K3BAs2 [C2/c], S substitutional on As (S_As), substitution level 1/8 | vdW-DF2 (remark: doubtful: it includes the strain energy of another functional's geometry) | energy of substitution -0.57 eV
BiSb2Te4 [R-3m] | BEEF-vdW | mean atomic volume 35.2 A^3/atom
Pt2SSe3 [Pm], two-dimensional (2D) nanosheet, 2-layer slab | HSE06+D3 | cleaving energy 0.37 J m⁻²
La4CuZn [P4/mmm], Cd substitutional on Cu (Cd_Cu), substitution level 1/4 | HSE06 hybrid DFT | near-Fermi-level density of states (DOS, window half-width ≈ 0.4 eV) 0.934 states/eV per atom
cubic Y2O3, Ba substitutional on Y (Ba_Y) (site 1 of 2), substitution level 1/16 | r2SCAN+rVV10 | total spin magnetic moment of the cell 1 μ_B | maximum local spin moment 0.088 μ_B
SrSiV2O8 [P-3] | LDA+U | lowest q = 0 optical phonon frequency ν_opt (minus sign if imaginary) 78.42 cm^-1
ScZnGa5 [P4/mmm], neutral Ga-site vacancy (V_Ga) (12-fold site), 28-site supercell, all Δμ = 0 relative to the elemental phases | GGA-PBEsol | E_f 0.46 eV
ScAg8Zn2 [C2/m], (110) facet, d_slab = 7.9 Å | HSE06 hybrid DFT | calculated band gap Eg 0.00 eV
BaBiBO4 [P-1], neutral B-site vacancy (V_B), cell size N_atoms = 28 | HSE06 hybrid DFT | calculated widest gap in the density of states around EF 2.591 eV | calculated gap between the highest occupied and lowest unoccupied levels 2.591 eV | total spin magnetic moment of the cell 1 μ_B | maximum local spin moment 0.702 μ_B
Mg4In4Sn [I4/mmm], (001) facet, d_slab = 6.6 Å | r2SCAN+SOC | calculated band gap Eg 0.00 eV
Pd2Ni6N [Fm-3m], (111) surface, 8.4 Å film | BLYP (remark: doubtful: it includes the strain energy of another functional's geometry) | surface energy σ 1.33 J m⁻²
ScHf2Zr4Ti [P4/mmm], Pb substitutional on Ti (Pb_Ti), substitution level 1/4 | GGA-PBEsol | energy of substitution -0.81 eV
GaGeSe [R-3m], neutral antisite Ga on the Ge sublattice (Ga_Ge), 24-site supercell, all Δμ = 0 relative to the elemental phases | rVV10 | E_f 0.36 eV
VCo3 [R-3m], (0001) facet, d_slab = 19.9 Å | r2SCAN+rVV10 (remark: doubtful) | near-Fermi-level density of states (DOS, window half-width ≈ 0.2 eV) 0.679 states/eV per atom | degree of spin polarisation around EF -73.00 % | maximum local spin moment 1.757 μ_B
Na2NiGaF7 [Imma], Cd substituting for Na (site 1 of 2), 1 in 8 | r2SCAN meta-GGA (remark: not the ground state) | total spin magnetic moment of the cell 9 μ_B | maximum local spin moment 1.761 μ_B
CrMnRuSb [F-43m], neutral antisite Mn on the Sb sublattice (Mn_Sb), 32-site supercell, all Δμ = 0 relative to the elemental phases | r2SCAN meta-GGA | E_f 0.49 eV